At the HISS level, Ca4In2O [I4_1/amd] shows a density of states within about 0.4 eV of the Fermi level of 0.241 states/eV per atom. According to GGA-PBEsol, Hf substituting for Mo in Mo3Ir [Pm-3n] (8.33% Hf) (remark: doubtful) has a density of states within about 0.4 eV of the Fermi level of 1.079 states/eV per atom. At the GGA-PBEsol level, MoCo3Si4 [R3] shows a density of states within about 0.4 eV of the Fermi level of 0.753 states/eV per atom. According to DFT-LDA, MoPdSe4 [P21/c] has a density of states within about 0.4 eV of the Fermi level of 0.600 states/eV per atom. According to r²SCAN, a neutral vacancy on the Ba sublattice (V_Ba) in Ba2TiTaO6 [Fm-3m] (supercell of 40 atoms) has a density of states within about 0.4 eV of the Fermi level of 0.198 states/eV per atom. At the MS2 level, gamma-ZrH shows a density of states within about 0.4 eV of the Fermi level of 0.524 states/eV per atom. At the SOGGA level, Sn on the Al site (Sn_Al) (8-fold site) in LaPt4Al3 [R-3m] (1-in-21 replacement) shows a density of states within about 0.4 eV of the Fermi level of 0.312 states/eV per atom. At the DFT-LDA level, blue gold (AuIn2) shows a density of states within about 0.4 eV of the Fermi level of 0.328 states/eV per atom. According to HSE, S on the Te site (S_Te) (next to 1 Ge and 2 Sb) in a sheet of GeSbTe3 (16.7% S doping) has a density of states within about 0.4 eV of the Fermi level of 0.357 states/eV per atom. At the GGA-PBEsol level, a neutral vacancy on the Bi sublattice (V_Bi) in SrGaBi [Pnma] (supercell of 24 atoms) shows a density of states within about 0.4 eV of the Fermi level of 0.286 states/eV per atom. According to r²SCAN, a neutral vacancy on the Sn sublattice (V_Sn) (8-fold site) in Co5Ga3Sn2 [P2_1/m] (supercell of 40 atoms) (remark: doubtful: the cells may be in different spin or electronic states, so their differences needn't come from the stated change) has a density of states within about 0.4 eV of the Fermi level of 0.643 states/eV per atom and a net spin moment of the cell of 21.19 μB. At the HSE level, Sc5TiAs6 [C2/m] shows a density of states within about 0.4 eV of the Fermi level of 0.219 states/eV per atom. At the HSE level, Hf2CuSi4 [Cmcm] shows a density of states within about 0.4 eV of the Fermi level of 0.201 states/eV per atom. At the OFR2 level, Ta4AuC2P [P-6m2] shows a density of states within about 0.4 eV of the Fermi level of 0.367 states/eV per atom. According to vdW-DF2, Zn on the In site (Zn_In) in In2CuMnS4 [I-42m] (1-in-8 replacement) (remark: doubtful: the cells may differ in a second way, such as a distortion that only some of them made, so their differences needn't come from the stated change) has a density of states within about 0.4 eV of the Fermi level of 0.269 states/eV per atom, a spin polarisation near the Fermi level of -48.00 % and a net spin moment of the cell of 18.64 μB. According to HSE, Ta3Mo13 [Amm2] has a density of states within about 0.4 eV of the Fermi level of 0.396 states/eV per atom.